Calculated properties

When the (110) surface of MgMnRhPt (F-43m) (6.5 Å film) is calculated with hybrid DFT (HSE06), the net moment is 1.2 μB/atom. We ran r2SCAN+rVV10 on a neutral N vacancy (site 3 of 8) in Sc4InGa3N8 (P3m1) (48-atom cell) (remark: doubtful: the moment doesn't fit the electron count, so bands are partly filled on this k-mesh) and found that its net spin moment of the cell is 0.875 μB and its largest spin moment on one atom is 0.067 μB. We ran hybrid DFT (HSE06) on the (001) surface of AgInBi (Immm) (5.9 Å film) and found that its work function is 4.2 eV. When a Cl-on-P substitution ($\mathrm{Cl_{P}}$) in tetragonal Ba$_{4}$GeP (P4/mmm) (1 in every 4 substituted) is calculated with AM05 (remark: doubtful: it includes the strain energy of another functional's geometry), the substitution energy is -0.6 eV. We ran vdW-DF3-opt1 on hexagonal CaHfCu$_{4}$Al$_{2}$ (P$\bar{6}$m2) and found that its density of states within about 0.4 eV of the Fermi level is 0.448 states/eV per atom. When a thin (11$\bar{2}$0)-oriented layer of La$_{2}$Al$_{2}$Se (film thickness ~9 Å, plane indexed on the ordered lattice) is calculated with DFT (r2SCAN), the work function is 3.4 eV. When SnGe2Si4C3 (Cm) is calculated with DFT (r2SCAN), the energy of formation is 0.3 eV/atom. When the (001) surface of triclinic Pb$_{5}$Sn$_{2}$S$_{7}$ (P$\bar{1}$) (9.2 Å thick film) is calculated with DFT (PBEsol), the calculated smallest direct gap is 0.620 eV.